| formula | system | method | remark | core-level Si 2p3/2 binding energy (from the vacuum level of the adsorbate-free surface, calibrated to one measured line) [eV] | core-level Si 2p3/2 binding-energy shift (relative to the substrate's own line) [eV] | initial-state part of the Si 2p3/2 shift (relative to the substrate's own line) [eV] | final-state (screening) part of the Si 2p3/2 shift (relative to the substrate's own line) [eV] |
|---|---|---|---|---|---|---|---|
| adsorbate-free Si(100) with buckled Si-Si dimers in a p(2×2) arrangement | Si atom (bonded to 3 H and N) of intact adsorbed SiH3(NiPr2), surface coverage 0.85 nm⁻² | r2SCAN ΔSCF on r2SCAN+rVV10 geometries | its lab check passed, but had no case like this; at best metastable, as a reacted form is lower | 106.41 | 2.17 | 1.09 | 1.08 |